{"compound": "orthorhombic In2AuPt3Ce4", "space_group": "Amm2, No. 38", "method": "r2SCAN meta-GGA", "DOS near EF (about ±0.2 eV) [states/eV per atom]": 1.742}
{"compound": "trigonal TaZr3C2", "space_group": "P-3m1, No. 164", "method": "HSE06 hybrid DFT", "remark": "doubtful: it includes the strain energy of another functional's geometry", "ΔHf [eV/atom]": -0.70}